Computed values

With r2SCAN, we obtain for Zr6AlSb2 (P-62m) an elastic constant (C11) of 201 GPa, an elastic constant (C12) of 83.5 GPa, an elastic constant (C13) of 79.3 GPa, an elastic constant (C33) of 144 GPa and an elastic constant (C44) of 68.6 GPa. With r2SCAN+rVV10, we obtain for La3Y2Bi3 (P6_3/mcm) an elastic constant (C11) of 101 GPa, an elastic constant (C12) of 45.3 GPa, an elastic constant (C13) of 19.5 GPa, an elastic constant (C33) of 111 GPa and an elastic constant (C44) of 23.0 GPa. With r2SCAN+U, we obtain for CaVF6 (P-1) an elastic constant (C24) of 14.2 GPa, an elastic constant (C25) of 6.5 GPa, an elastic constant (C26) of -0.9 GPa, an elastic constant (C34) of -0.3 GPa, an elastic constant (C35) of -0.8 GPa and an elastic constant (C36) of -0.7 GPa. With r2SCAN+rVV10, we obtain for Y3In3ZrTe8 (R-3m) an elastic constant (C11) of 61.0 GPa, an elastic constant (C12) of 13.2 GPa, an elastic constant (C13) of 15.7 GPa, an elastic constant (C33) of 47.1 GPa, an elastic constant (C44) of 27.3 GPa and an elastic constant (C14) of -10.5 GPa. Calculations on Ca2Pd4SnSb3 (P-4m2) with r2SCAN yield an elastic constant (C11) of 104 GPa, an elastic constant (C12) of 64.4 GPa, an elastic constant (C13) of 79.8 GPa, an elastic constant (C33) of 128 GPa, an elastic constant (C44) of 13.4 GPa and an elastic constant (C66) of 21.2 GPa. With r2SCAN+U, we obtain for olivine MgNiSiO4 an elastic constant (C44) of 80.3 GPa, an elastic constant (C55) of 83.6 GPa and an elastic constant (C66) of 66.4 GPa. With r2SCAN, we obtain for Nb2V2GeSi (P4mm) an elastic constant (C11) of 239 GPa, an elastic constant (C12) of 224 GPa, an elastic constant (C13) of 102 GPa, an elastic constant (C33) of 380 GPa, an elastic constant (C44) of 111 GPa and an elastic constant (C66) of 192 GPa. With r2SCAN, we obtain for YZrO3 (C2) an elastic constant (C11) of 290 GPa, an elastic constant (C12) of 115 GPa, an elastic constant (C13) of 118 GPa, an elastic constant (C22) of 274 GPa, an elastic constant (C23) of 109 GPa and an elastic constant (C33) of 267 GPa. With r2SCAN+rVV10, we obtain for C14H10N4O6Zn (P-1) an elastic constant (C45) of -2.4 GPa, an elastic constant (C46) of -2.6 GPa and an elastic constant (C56) of 4.0 GPa. With r2SCAN+U, we obtain for Fe5(PO4)4 (P-1) an elastic constant (C45) of 8.8 GPa, an elastic constant (C46) of 0.2 GPa and an elastic constant (C56) of 4.8 GPa. Calculations on Ti3O (Cmmm) with r2SCAN yield an elastic constant (C11) of 267 GPa, an elastic constant (C12) of 87.6 GPa, an elastic constant (C13) of 61.5 GPa, an elastic constant (C22) of 337 GPa, an elastic constant (C23) of 85.4 GPa and an elastic constant (C33) of 348 GPa. Calculations on SrCaMgBi2 (Cmc2_1) with r2SCAN+rVV10 yield an elastic constant (C44) of 17.6 GPa, an elastic constant (C55) of 28.0 GPa and an elastic constant (C66) of 36.1 GPa. With r2SCAN, we obtain for CaGeF6 (R-3) an elastic constant (C15) of -10.7 GPa. Calculations on ScAl(BO3)2 (R-3) with r2SCAN yield an elastic constant (C11) of 434 GPa, an elastic constant (C12) of 140 GPa, an elastic constant (C13) of 109 GPa, an elastic constant (C33) of 271 GPa, an elastic constant (C44) of 95.0 GPa and an elastic constant (C14) of 26.5 GPa. Calculations on C20H28N2O4 (P-1) with r2SCAN+rVV10 yield an elastic constant (C11) of 29.1 GPa, an elastic constant (C12) of 19.5 GPa, an elastic constant (C13) of 16.3 GPa, an elastic constant (C22) of 31.3 GPa, an elastic constant (C23) of 13.5 GPa and an elastic constant (C33) of 22.7 GPa. With r2SCAN, we obtain for ScZr2P (Cmcm) an elastic constant (C44) of 48.7 GPa, an elastic constant (C55) of 92.4 GPa and an elastic constant (C66) of 53.9 GPa.